[GGA-PBEsol] Sc₄In₃N₇ in R3m, rhombohedral: volume = 12 Å³ per atom
[r²SCAN] CaScPt₂ in Amm2, orthorhombic: density of states within about 0.4 eV of the Fermi level = 0.481 states/eV per atom, highest zone-centre vibration of the computed cell = 236.2 cm⁻¹
[SevenNet-l3i5+D3(BJ) (machine-learned potential)] CdN₆ in C2, monoclinic, [100] axis strained uniaxially by +1.2%: energy relative to the unstrained cell = 0.195 meV/atom, uniaxial stress, positive in tension = 0.376 GPa
[revTPSS] PtSiP2 in P-4m2, on the lattice of NiSiP2: density of states within about 0.2 eV of the Fermi level = 0.263 states/eV per atom, mean Fermi velocity = 6.231 10⁵ m/s
[revTPSS] KSnH in Ama2, orthorhombic, biaxial ε∥ = -1%, (001) plane: theoretical band gap = 0.5 eV
[DFT-LDA] K₂PbSnSb₂ in P3m1, trigonal (remark: without LO-TO splitting): top optical phonon = 177 cm⁻¹
[MS2] NiCuPb₂ in P3̄m1, trigonal: density of states within about 0.2 eV of the Fermi level = 0.511 states/eV per atom, mean Fermi velocity = 7.536 10⁵ m/s
[HSE06+D3(BJ)] YGaSe₃ in P3m1, trigonal: theoretical smallest direct gap = 1.067 eV
[TM] AgRhSe2 in R-3m: density of states within about 0.2 eV of the Fermi level = 0.238 states/eV per atom, mean Fermi velocity = 2.824 10⁵ m/s
[GGA-PBEsol] InGa3NP2As in Pmm2, -3% biaxial strain in the (001) plane: energy relative to the unstrained cell = 15.13 meV/atom, mean in-plane stress, positive in tension = -4.325 GPa
[HSE] La2AlGaO6 in R-3 (remark: without LO-TO splitting): top optical phonon = 751 cm⁻¹
[r²SCAN] SrCoO₆I in P312, trigonal: theoretical band gap = 2.2 eV